First-principles data

B3LYP-D4/C-PCM with no outer waters gives the [Ti(H2PO4)(H2O)5]2+ cation in aqueous media (octahedral, doublet, ligand bound by 1 phosphoryl O, protonated at phosphoryl O ×2; ligand, in any protonation state: phosphate) a bond length from Ti to the ligand's phosphoryl O of 1.906 Å, a shortest bond length from Ti to water of 2.063 Å and a longest bond length from Ti to water of 2.145 Å.